Formula  Space group  Case  Functional  Remark  Result
La2TlTe  Cmcm, No. 63  -  r2SCAN+D4  -  formation energy -1.21 eV per atom
Cu5Sn  R32, No. 155  -  r2SCAN meta-GGA  -  formation energy 0.05 eV per atom
Cs2PtF4Cl2  I4/mmm, No. 139  -  DFT (PBEsol)  -  hole conductivity effective mass (directional harmonic mean) 2.450 m0; G_VRH 6.77 GPa; E_Hill 17.26 GPa; second-order elastic constant C11 36.15 GPa; second-order elastic constant C12 9.09 GPa
LaNb2Ru3  P4/mmm, No. 123  (100)-plane biaxial strain: +2.4%  DFT (PBEsol)  -  lowest Γ-point phonon frequency excluding acoustic modes (imaginary reported as negative) 53.38 cm^-1
SbSO  I4/mmm, No. 139  -1% uniaxial strain parallel to [110]  HSE06 hybrid DFT  doubtful  calculated min. direct gap 1.218 eV
CdZn2Se2S  Cc, No. 9  -  DFT-LDA  doubtful: it includes the strain energy of another functional's geometry  mixing enthalpy with respect to Cc CdZn2Se3 and Cc CdZn2S3 1.607 meV/atom
BaAgSbSe3  P21/m, No. 11  -  MGGAC  -  calculated min. direct gap 1.242 eV
TiW3S5Te3  P3m1, No. 156  -  SCAN  doubtful: it includes the strain energy of another functional's geometry  formation energy -0.62 eV per atom
Mo2PtNi  Pmm2, No. 25  -  DFT (PBEsol)  -  electronic density of states near the Fermi level (within about 0.2 eV) 0.808 states/eV per atom; average vF 3.332 10⁵ m/s; G_VRH 126.9 GPa; E_Hill 331.3 GPa; ν (Hill average) 0.305; polycrystalline longitudinal elastic wave velocity vl 5.837 km s⁻¹
Cd2Si2P3As  C2  -  r2SCAN meta-GGA  -  mean electronic dielectric constant ε∞ 10.01; mean long-wavelength refractive index 3.164
CaCo2SiGe  I4mm, No. 107  -  r2SCAN meta-GGA  -  mean atomic volume 15.3 A^3/atom
TaCoRh  C2/m, No. 12  (001)-plane biaxial strain: -0.5%  PET-OMat-S (machine-learned potential)  -  E_strained − E_unstrained 0.943 meV/atom; half-trace of the in-plane stress tensor (compression negative) -2.114 GPa
InNbO4  P21/c, No. 14  -  HSE06 hybrid DFT  -  calculated min. direct gap 3.526 eV
Sr2NbO4  I4/mmm, No. 139  at 20 GPa  DFT (PBEsol)  without LO-TO splitting  highest-frequency Γ mode without LO–TO splitting 802 cm^-1
Ta3N2S  P63/mmc, No. 194  -  WC  -  electronic density of states near the Fermi level (within about 0.4 eV) 0.513 states/eV per atom
CuCdGaS3  Cm  -  SCAN  doubtful  hole conductivity effective mass (directional harmonic mean) 0.362 m0